Q: What does r²SCAN give for monoclinic La2YScS4 (P2/m, No. 10)?
A: The E_f is -2.29 eV per atom.